{"compound": "NbWO4", "system": "(010) film, about 11 Å thick ({110} on the underlying tetragonal axes)", "method": "PBE", "work function [eV]": 4.65}
{"compound": "Ag2Cu2Al", "space_group": "I4mm", "system": "(110) surface, 6.3 Å film", "method": "PBEsol", "surface energy [J/m2]": 1.26}
{"compound": "monoclinic In4Al2P3As3", "space_group": "Cm", "method": "PET-OMat-S (machine-learned potential)", "shear modulus (Hill average) [GPa]": 31.42, "Young's modulus (Hill average) [GPa]": 79.97, "highest zone-centre vibration of the computed cell [cm⁻¹]": 385.6, "Poisson's ratio (Hill average)": 0.273, "Vickers hardness (empirical estimate) [GPa]": 4.744, "longitudinal speed of sound in a polycrystal [km/s]": 4.757}
{"compound": "SiO2", "space_group": "P1", "system": "N substituting for O (site 6 of 8), 1 in 16", "method": "LDA", "net spin moment of the cell [μB]": 1, "largest spin moment on one atom [μB]": 0.288}